Computed values

## tetragonal ZnSnO2 (P4mm)
r2SCAN results
remark: doubtful
directional harmonic mean hole mass ⟨1/mh*⟩⁻¹: 1.473 m0

## monoclinic Zr3SiO8 (P2/m)
rigid-ion Morse (force field) results
mean atomic volume: 11.7 Å^3/atom